Calculated properties

Task: estimate the HSE06 hybrid DFT result for diffusion of the B interstitial or interstitialcy along the Σ3 (111)[1-10] symmetric tilt grain boundary in diamond-cubic Si (charge state q = 0) (remark: not checked against measurements; a filled level lies in the conduction band, so the defect's own charge may not be the cell's).
Answer: defect formation energy difference ΔE_f (segregated minus in bulk Si, negative if bound) -0.33 eV